First-principles data

LiCaUF8 in I-4 by r2SCAN+U => mean Bader charge (Li) 0.92 e, mean Bader charge (Ca) 1.71 e, mean Bader charge (U) 3.23 e, mean Bader charge (F) -0.73 e
ErFe2B2 in I4/mmm by r2SCAN => mean Bader charge (Er) 1.63 e, mean Bader charge (Fe) 0.13 e, mean Bader charge (B) -0.94 e